Calculated properties

With PBEsol, we obtain for an Au dopant on a Nb site (Au(Nb)) in M-gadolinium niobate (site fraction 1/4) an a of 6.942 Å, a cell parameter along the b axis of 10.92 Å, a lattice parameter c of 5.077 Å, a ⟨d⟩ from the doped site to its 4 NNs of 1.994 Å and a volumetric strain based on volume per atom of 0.129 %.

With PBEsol, we obtain for Mg2Pt3Ga2 (space group R-3m) a D(E) averaged from about 0.4 eV below to about 0.4 eV above E_F of 0.233 states/eV per atom.

Calculations on a neutral F vacancy (V(F)) in trigonal SrZn2F6 (space group P-31m) (relative to the pure elements, supercell of 27 atoms) with mBEEF (remark: doubtful: it includes the strain energy of another functional's geometry) yield a defect formation enthalpy ΔH_f of 5.78 eV.

With r2SCAN+rVV10, we obtain for the (101) surface of Ti3FeIr2 (space group P4/mmm) (5.6 Å film) an E_surf of 2.92 J/m2.

With PBEsol, we obtain for a (100)-oriented tetragonal V2Co2Au surface (space group P4/mbm) (6.8 Å thick) (remark: doubtful: the cells may be in different spin or electronic states, so their differences needn't come from the stated change) an E_surf of 2.66 J/m2.

Calculations on Fe substituting for Ru in YMnRuC2 (space group I-4m2) (1 in 5) with SOGGA (remark: doubtful) yield a net spin magnetization integrated over the cell of 2.913 μB.

Calculations on a Fe dopant on a Ga site (Fe(Ga)) in rhombohedral In3GaAs3Sb (space group R3m) (site fraction 1/4) with r2SCAN+rVV10 yield a ΔE_sub of 1.73 eV.

Calculations on a neutral Al-on-Zr antisite (Al(Zr)) (15-fold site) in orthorhombic Zr3AlS (space group Cmcm) (30 atoms per supercell) with optB88-vdW yield a D(E) averaged from about 0.4 eV below to about 0.4 eV above E_F of 0.667 states/eV per atom.

Calculations on Hf substituting for V (next to 8 V) in V8Rh (space group I4/mmm) (1 in 24) with r2SCAN+rVV10 yield a ΔE_sub of 0.97 eV.

With PET-OMAD-S (machine-learned potential), we obtain for a Ga dopant on an In site (Ga(In)) in tetragonal Sr2Pt4Zn3In (space group P-4m2) (site fraction 1/4) a ΔE_sub of -0.47 eV.

With EAM (force field), we obtain for monoclinic Cu5CoPt2Ni6 (space group Cm) a θ_D from the mean sound velocity of 344.0 K.

Calculations on orthorhombic PtNi4CuAl4 (space group Amm2) with PBEsol yield a theoretical energy gap of 0.00 eV.